First-principles data

Lu₂OS₂ (P2₁/c, monoclinic) / PBEsol / V/N: 18 Å3/atom
ZrNbCu2Sn4 (Cm), at 16 GPa / HSE06 / calculated E_g: 0.0 eV
brookite titanium dioxide (Pbca, orthorhombic) / TPSS / onset energy of strong light absorption (abs. coeff. 10/μm): 3.014 eV / R(589 nm): 24.35 % / refractive index n (λ = 589 nm): 2.948 / absorption index k at 589 nm: 0.000 / refractive index n (λ = 193 nm): 2.266 / absorption index k at 193 nm: 1.154 [measured: refractive index 2.6 (brookite, at 500 nm)]
MoTiSe₂Te₂ (P3m1, trigonal), +2.4% biaxial strain in the (0001) plane / r²SCAN / calculated E_g: 0.0 eV
In₂Ba₃O₆ (I4/mmm, tetragonal), +0.75% uniaxial strain along [100] / PBEsol / electron effective mass: 0.31 m0
Ir₃PtGe₂ (P-6m2, hexagonal) / r²SCAN / density of electronic states g(E) within roughly 0.2 eV on either side of the Fermi level: 0.386 states/eV per atom
SrAgCl6 (R-3m) / HSE06 / calculated E_g: 0.0 eV
SnInPd₄Mn₂ (R-3m, rhombohedral), spins ferromagnetic / r²SCAN / density of electronic states g(E) within roughly 0.4 eV on either side of the Fermi level: 0.387 states/eV per atom / spin polarization ratio near the Fermi energy: -14.32 % / highest spin moment of any atom: 4.044 Bohr magnetons